1. SiO$_{2}$(101) (α-cristobalite, 4.9 single silanols/nm²), band of the Hf-O stretch of OH bonded to Hf (one mode per cell) at the reacting site after the step O-Hf(NEtMe)(OH)2* + H2O → O-Hf(OH)3* + HNEtMe (earlier: Hf(NEtMe)4 binds at O-H and loses NEtMe as HNEtMe, then H2O replaces the grafted group's NEtMe with OH, releasing HNEtMe (twice)), cell covering 1.6 square nanometres: r2SCAN+rVV10 (remark: not checked against measurements; the product may have lower forms) per-cell infrared absorption intensity for light polarized normal to the surface 94 km/mol